DFT results

With r²SCAN+rVV10, we obtain for TlCaNdCl6 in P-31c an in-plane (ab) hole effective mass of 1.0 m_0 and a c-axis hole mass m_h,c of 0.99 m_0.
With r²SCAN+rVV10, we obtain for La6Sb2PSe3 in C2/m a shortest La–P bond length of 3.00 Å, a shortest La–Se bond length of 3.05 Å and a shortest La–Sb bond length of 3.17 Å.
With DFT-r2SCAN, we obtain for Sc5AsP4 in I4/m a mean ε2 over 800–2500 nm (interband only, no Drude term) of 7.9.
With DFT-r2SCAN, we obtain for ZrCoPtZn in F-43m a 3d orbital population per Zn atom (occupied states) of 10 and a band center ε_3d − E_F of occupied Zn states of -7.16 eV.
With DFT-r2SCAN, we obtain for BaPdPtO6 in P312 a net magnetization of 0.0 μB per atom.
Calculations on Li2Y2Ge3 in Cmcm with DFT-r2SCAN yield an electric field gradient V_zz at Li of -0.06 ×10²¹ V/m², an EFG asymmetry (Li) of 0.55, an unsigned quadrupole coupling constant (QCC) of Li of 0.059 MHz and a max. NQR freq. (Li) of 0.031 MHz.
Calculations on AsSeS in C2/m with r²SCAN+rVV10 yield a bandgap pressure coefficient α_P of -110 meV/GPa, a calculated band gap volume deformation potential of 3.09 eV, a calculated direct-gap volume deformation potential a_V of 1.55 eV and a bulk modulus of 28.0 GPa.
Calculations on BaCuCrSe3 in P21/m with DFT-r2SCAN yield a 5p orbital population per Ba atom (occupied states) of 6.0, an occupied Ba 5p band center relative to the valence band maximum of -13.74 eV, a 3d orbital population per Cu atom (occupied states) of 9.8, an occupied Cu 3d band center relative to the valence band maximum of -2.31 eV, a 3d orbital population per Cr atom (occupied states) of 4.7 and an occupied Cr 3d band center relative to the valence band maximum of -2.87 eV.
With r²SCAN+rVV10, we obtain for LiAgCaBr4 in Imma a mean Bader effective charge Q_B of Li of 0.91 e, a mean Bader effective charge Q_B of Ag of 0.51 e, a mean Bader effective charge Q_B of Ca of 1.56 e and a mean Bader effective charge Q_B of Br of -0.74 e.
Calculations on TiVIr2 in P4/mmm with DFT-r2SCAN yield a formation energy per atom of -0.7 eV/atom.
With DFT-r2SCAN, we obtain for Ti8AlBi2 in C2/m a density of states at the Fermi energy including spin-orbit interaction of 0.52 per eV per atom.
Calculations on Na3Sc3CrTe8 in R-3m with r²SCAN+rVV10 yield a m(Cr) of 3.16 μB.